LAK on r2SCAN geometries run on amorphous oxide of In and Zn in the atomic ratio 1:1, O atom (bonded to 2 In and 2 Zn; 3.00 Å from the defect) at an O vacancy with one H 2.3 Å away (charge -1; as H on metal; the missing O was bonded to 1 In and 3 Zn; the metals nearest to the vacant site are In at 1.9 Å, Zn at 2.0 Å, Zn at 2.2 Å, Zn at 2.2 Å and In at 3.0 Å) (remark: such values missed their lab check; a learned potential made the glass; it may ionize in a larger cell; metals trap two of the electrons, and in HSE06 such forms are almost never as stable as charge +1; the sign means little, as η is near 1) finished: nuclear quadrupole coupling constant C_Q of ¹⁷O = 1.66 MHz
HSE06 on r2SCAN geometries run on amorphous In-Ga oxide (In:Ga = 1:2), O atom (bonded to 2 In and 1 Ga; to 3 In and 1 Ga without the defect; 2.20 Å from the defect) at an O vacancy (charge +2; the missing O was bonded to 1 In and 2 Ga; nearest metals Ga at 2.4 Å, In at 2.5 Å, Ga at 2.5 Å, In at 3.1 Å and Ga at 3.6 Å) (remark: such values missed their lab check; a learned potential made the glass; includes a lasting rearrangement of the glass) finished: nuclear quadrupole coupling constant C_Q of ¹⁷O = 5.79 MHz
r2SCAN run on amorphous oxide with a metal composition of In:Ga:Zn = 1:1:4, O atom (bonded to 1 Ga and 2 Zn at 1.84 to 2.00 Å), pristine structure from quench run 6 (remark: such values missed their lab check; a learned potential made the glass) finished: nuclear quadrupole coupling constant C_Q of ¹⁷O = 4.97 MHz, η_Q = 0.34
HSE06 on r2SCAN geometries run on amorphous oxide with a metal composition of In:Ga:Zn = 3:2:1, O atom (bonded to 1 In and 2 Ga; 1.93 Å from the defect) at interstitial H (charge +1; as a hydroxyl; nearest metals Ga at 2.4 Å, In at 2.6 Å, Ga at 2.7 Å, Ga at 2.7 Å and In at 3.2 Å) (remark: such values missed their lab check; a learned potential made the glass) finished: nuclear quadrupole coupling constant C_Q of ¹⁷O = 5.70 MHz
LAK on r2SCAN geometries run on amorphous oxide of Ga and Zn in the atomic ratio 5:1, O atom (bonded to 2 Ga and 1 Zn; to 3 Ga and 1 Zn without the defect; 3.84 Å from the defect) at an O vacancy with one H 2.8 Å away (charge -1; as H on metal; the missing O was bonded to 3 Ga; the metals nearest to the vacant site are Ga at 1.5 Å, Ga at 1.6 Å, Ga at 2.3 Å, Ga at 2.9 Å and Ga at 3.1 Å) (remark: such values missed their lab check; a learned potential made the glass; metals trap two of the electrons) finished: nuclear quadrupole coupling constant C_Q of ¹⁷O = 4.99 MHz
HSE06 on r2SCAN geometries run on amorphous oxide of Ga and Zn in the atomic ratio 2:1, O atom (bonded to 1 Ga and 2 Zn; 3.39 Å from the defect) at interstitial H (charge -1; as H on metal; nearest metals Zn at 1.7 Å, Ga at 1.7 Å, Ga at 2.8 Å, Ga at 3.0 Å and Ga at 3.4 Å) (remark: such values missed their lab check; a learned potential made the glass; usually not the lowest form at this charge) finished: nuclear quadrupole coupling constant C_Q of ¹⁷O = 5.44 MHz
HSE06 on r2SCAN geometries run on amorphous oxide with a metal composition of In:Ga:Zn = 1:4:1, O atom (bonded to 1 In and 2 Ga; 3.42 Å from the defect) at interstitial H (charge -1; as H on metal; nearest metals Ga at 1.7 Å, Zn at 1.9 Å, Zn at 2.6 Å, Ga at 3.1 Å and Ga at 3.3 Å) (remark: such values missed their lab check; a learned potential made the glass; usually not the lowest form at this charge) finished: nuclear quadrupole coupling constant C_Q of ¹⁷O = 5.65 MHz
r2SCAN run on amorphous oxide with a metal composition of In:Ga:Zn = 1:3:6, O atom (bonded to 4 Zn; 2.50 Å from the defect) at interstitial H (charge -1; as H on metal; nearest metals Zn at 1.6 Å, Zn at 1.7 Å, Zn at 2.8 Å, Zn at 2.8 Å and Ga at 2.9 Å) (remark: such values missed their lab check; a learned potential made the glass; usually not the lowest form at this charge; includes a lasting rearrangement of the glass; the sign means little, as η is near 1) finished: nuclear quadrupole coupling constant C_Q of ¹⁷O = -1.85 MHz, η_Q = 0.94
LAK on r2SCAN geometries run on amorphous Ga-Zn oxide (Ga:Zn = 1:5), O atom (bonded to 2 Ga and 2 Zn; 3.90 Å from the defect) at interstitial H (charge +1; as a hydroxyl; nearest metals Zn at 2.5 Å, Ga at 2.5 Å, Zn at 2.5 Å, Zn at 2.6 Å and Zn at 2.7 Å) (remark: such values missed their lab check; a learned potential made the glass; the sign means little, as η is near 1) finished: nuclear quadrupole coupling constant C_Q of ¹⁷O = 2.74 MHz
HSE06 on r2SCAN geometries run on amorphous oxide of In and Ga in the atomic ratio 3:1, O atom (bonded to 3 In; 3.32 Å from the defect) at interstitial H (charge +1; as a hydroxyl; nearest metals In at 2.6 Å, In at 2.6 Å, In at 2.6 Å, In at 2.8 Å and In at 3.2 Å) (remark: such values missed their lab check; a learned potential made the glass; includes a lasting rearrangement of the glass) finished: nuclear quadrupole coupling constant C_Q of ¹⁷O = 6.33 MHz
LAK on r2SCAN geometries run on amorphous form of Ga₂O₃, O atom (bonded to 3 Ga; 3.68 Å from the defect) at interstitial H (charge +1; as a hydroxyl; nearest metals Ga at 2.5 Å, Ga at 2.5 Å, Ga at 2.7 Å, Ga at 2.9 Å and Ga at 3.1 Å) (remark: such values missed their lab check; a learned potential made the glass) finished: nuclear quadrupole coupling constant C_Q of ¹⁷O = 4.38 MHz
LAK on r2SCAN geometries run on amorphous form of InGaZnO₄, O atom (bonded to 1 In, 1 Ga and 2 Zn; 3.12 Å from the defect) at an O vacancy (charge +2; the missing O was bonded to 1 In and 2 Zn; nearest metals Zn at 2.0 Å, In at 2.2 Å, Zn at 2.4 Å, Ga at 2.7 Å and Ga at 2.7 Å) (remark: such values missed their lab check; a learned potential made the glass) finished: nuclear quadrupole coupling constant C_Q of ¹⁷O = -2.22 MHz
r2SCAN run on amorphous oxide of Ga and Zn in the atomic ratio 1:1, O atom (bonded to 2 Ga and 1 Zn; 2.53 Å from the defect) at an O vacancy (charge 0; the missing O was bonded to 1 Ga and 3 Zn; nearest metals Zn at 1.5 Å, Zn at 1.6 Å, Zn at 1.9 Å, Ga at 1.9 Å and Zn at 3.7 Å) (remark: such values missed their lab check; a learned potential made the glass) finished: nuclear quadrupole coupling constant C_Q of ¹⁷O = -5.16 MHz, η_Q = 0.73
HSE06 on r2SCAN geometries run on amorphous In-Ga oxide (In:Ga = 1:5), O atom (bonded to 1 In and 2 Ga; 2.44 Å from the defect) at an O vacancy with one H 3.0 Å away (charge -1; as H on metal; the missing O was bonded to 3 Ga; the metals nearest to the vacant site are Ga at 1.4 Å, Ga at 1.7 Å, Ga at 2.2 Å, Ga at 3.5 Å and Ga at 3.5 Å) (remark: such values missed their lab check; a learned potential made the glass; metals trap two of the electrons, and in HSE06 such forms are almost never as stable as charge +1; includes a lasting rearrangement of the glass) finished: nuclear quadrupole coupling constant C_Q of ¹⁷O = 4.77 MHz
r2SCAN run on amorphous oxide of Ga and Zn in the atomic ratio 1:2, O atom (bonded to 2 Ga and 1 Zn at 1.85 to 1.93 Å), pristine structure from quench run 6 (remark: such values missed their lab check; a learned potential made the glass) finished: nuclear quadrupole coupling constant C_Q of ¹⁷O = 2.63 MHz, η_Q = 0.36
HSE06 on r2SCAN geometries run on amorphous oxide of In and Ga in the atomic ratio 2:1, O atom (bonded to 2 In and 1 Ga at 1.87 to 2.19 Å), pristine structure from quench run 5 (remark: such values missed their lab check; a learned potential made the glass) finished: nuclear quadrupole coupling constant C_Q of ¹⁷O = 4.66 MHz